When a (010)-oriented surface of ErMoB4 [Pbam] (outermost layer B, subsurface B and Er, from the bulk band edges) is calculated with r2SCAN (remark: 4f levels left out), the EA is 4.24 eV.
We ran HSE06 on Sb on Ge's site in GeS2 [I-42d] and found that its transition level ε(0/+) measured from the VBM is 1.88 eV, its transition level ε(0/+) measured down from the CBM is 1.82 eV, its transition level ε(−/0) measured from the VBM is 2.01 eV and its transition level ε(−/0) measured down from the CBM is 1.69 eV.
We ran r2SCAN with HSE06 band edges on chlorine at the oxygen position (ClO) in La2O2Te [I4/mmm] (growth conditions most conducive to defect formation) (remark: further charges may be stable) and found that its defect formation energy E^f for a mid-gap Fermi level is 1.25 eV.
When a (10-10)-oriented surface of CrAs [P63/mmc] (outermost layer As, subsurface 2 Cr) is calculated with r2SCAN, the change in distance of the outermost As atoms from the slab midplane on relaxation is -0.08 Å.